DFT results

Within PET-OMAD-S (machine-learned potential), ordered In₀.₅Al₀.₅Sb (space group R3m) is found to have a formation energy of -0.08 eV/atom.

Lu₃ScS₄ (space group Pm-3m) was studied in r²SCAN, where its formation energy equals -2.11 eV/atom.

Within GGA-PBE, PtNiSi₂ (space group Pmn2₁) is found to have a formation energy of -0.55 eV/atom.

Within MACE-MPA-0 (machine-learned potential), Nb2Mo3 (space group C2/m) is found to have a formation energy of -0.08 eV/atom.

ordered Mg₃As₁.₅P₀.₅ (space group R-3m) was studied in PW91, where its formation energy equals -0.51 eV/atom.

Within PBE+D3(BJ), ordered Mg₀.₂₅Zn₀.₇₅O (space group Cm) is found to have a formation energy of -1.78 eV/atom.

Mg2SiGeO6 (space group Cm) was studied in SevenNet-l3i5 (machine-learned potential), where its formation energy equals -2.44 eV/atom.

Within GGA-PBEsol, Ti₃TaAl₈ (space group Cm) is found to have a formation energy of -0.39 eV/atom.

ordered In₀.₈Ga₀.₂As (space group Imm2) was studied in PET-MAD-S 1.6+D3(BJ) (machine-learned potential), where its formation energy equals -0.37 eV/atom.

FeCo₄ (space group I4/mmm) was studied in SevenNet-0 (machine-learned potential), where its formation energy equals 0.02 eV/atom.

Within revPBE, TiS₃ (space group P2₁/m) (remark: doubtful: it includes the strain energy of another functional's geometry) is found to have a formation energy of -0.90 eV/atom.

InAlS₃ (space group R32) was studied in GGA-PBE, where its formation energy equals -0.74 eV/atom.

Within GGA-PBEsol, Sn2GeSi (space group R3m) (remark: doubtful: it includes the strain energy of another functional's geometry) is found to have a formation energy of 0.09 eV/atom.

Within GGA-PBEsol, Al₅InAs₆ (space group P31m) is found to have a formation energy of -0.39 eV/atom.

Within LDA, a nanosheet of GeTe (space group Ibam) (1 layer) (remark: doubtful: it includes the strain energy of another functional's geometry) is found to have a formation energy of 0.14 eV/atom.

SnPbGe₆Te₈ (space group Cm) was studied in r²SCAN, where its formation energy equals -0.11 eV/atom.

Within SevenNet-0 (machine-learned potential), Cd3HgSTe3 (space group P3m1) is found to have a formation energy of -0.42 eV/atom.

Within PW91, AlIn₅P₃As₃ (space group Cm) (remark: doubtful: it includes the strain energy of another functional's geometry) is found to have a formation energy of -0.30 eV/atom.

Within GGA-PBEsol, Sr2TiRuO6 (space group P4/mmm) is found to have a formation energy of -2.61 eV/atom.

Within SevenNet-0 (machine-learned potential), Pd₃PtTe₄ (space group P-3m1) is found to have a formation energy of -0.37 eV/atom.

α-Si₃N₄ was studied in PW91 (remark: doubtful: it includes the strain energy of another functional's geometry), where its formation energy equals -1.25 eV/atom. Experimentally, Si3N4 (P31c) has a formation enthalpy of -1.227 eV/atom (α).

Within GGA-PBEsol, WP₂ (space group Cmc2₁) is found to have a formation energy of -0.49 eV/atom.

AlIn₃Ga₄As₈ (space group R3m) was studied in GGA-PBEsol, where its formation energy equals -0.26 eV/atom.

YScGa₂O₆ (space group R3) was studied in GGA-PBEsol, where its formation energy equals -2.70 eV/atom.